Simulation summary

With DFT-r2SCAN, we obtain for AgInSeS in I212121 a density of 5.287 g/cm³, a mean distance to the nearest neighbour of 2.532 Å, a lattice constant a of 5.926 Å, a lattice constant b of 6.089 Å, a lattice constant c of 11.62 Å and a mean distance from the In site to its 4 nearest neighbours of 2.545 Å.
Calculations on Nb2O5 in I4/mmm with DFT-PBE yield a density of 3.294 g/cm³, a mean distance to the nearest neighbour of 1.918 Å, a lattice constant a of 5.270 Å, a lattice constant c of 9.648 Å and a mean distance from the Nb site to its 5 nearest neighbours of 1.926 Å. Experimentally, Nb2O5 (phase not stated) has a density of 4.55 g/cm³.
Calculations on MgCdCr4Se8 in F-43m (spins alternating (001) planes) with DFT-PBEsol yield a density of 5.398 g/cm³ and a mean distance to the nearest neighbour of 2.522 Å.
With DFT-PBE, we obtain for Lu4O3Te3 in Cm a density of 7.907 g/cm³, a mean distance to the nearest neighbour of 2.391 Å, a lattice constant a of 16.05 Å, a lattice constant b of 4.024 Å, a lattice constant c of 7.926 Å and a β of the conventional cell of 111.9 °.
Calculations on Li2SbNbO6 in R3 with DFT-PBE yield a density of 5.019 g/cm³, a mean distance to the nearest neighbour of 1.976 Å, a lattice constant a of 5.187 Å, a lattice constant c of 13.82 Å and a mean distance from the Sb site to its 6 nearest neighbours of 2.008 Å.
With DFT-PBEsol, we obtain for BaSnS2 in R-3m a density of 4.723 g/cm³, a mean distance to the nearest neighbour of 3.006 Å, a lattice constant a of 4.304 Å, a lattice constant c of 21.05 Å and a mean distance from the Ba site to its 6 nearest neighbours of 3.119 Å. Experiment gives BaSnS2 (monoclinic, P21/c) a density of 4.65 g/cm³ (calculated from X-ray cell).
With DFT-r2SCAN, we obtain for Cu4SnIn in F-43m (at 8 GPa) a density of 9.539 g/cm³, a mean distance to the nearest neighbour of 2.606 Å and a mean distance from the Cu site to its first shell of neighbours of 2.609 Å.
With DFT-PBEsol, we obtain for Zr4CP4 in I4/mmm a density of 3.915 g/cm³, a mean distance to the nearest neighbour of 2.439 Å, a lattice constant a of 4.585 Å, a lattice constant c of 20.21 Å and a mean distance from the P site to its first shell of neighbours of 2.616 Å.
Calculations on YC6 in Pm-3m with DFT-r2SCAN (remark: doubtful) yield a density of 3.989 g/cm³, a lattice constant a of 4.062 Å and a mean distance from the C site to its 5 nearest neighbours of 1.821 Å.
Calculations on Pb2ZrSnO6 in P4/mmm with DFT-PBE yield a density of 8.323 g/cm³, a mean distance to the nearest neighbour of 2.237 Å, a lattice constant a of 4.172 Å, a lattice constant c of 8.257 Å and a mean distance from the Sn site to its 6 nearest neighbours of 2.070 Å.
Calculations on BaSbCl in Cc with DFT-PBE yield a density of 4.280 g/cm³ and a β of the conventional cell of 118.6 °.
Calculations on SrMg2 in Fd-3m with DFT-PBE yield a density of 2.403 g/cm³, a mean distance to the nearest neighbour of 3.402 Å, a lattice constant a of 9.098 Å and a shortest distance from Mg to another atom of 3.217 Å.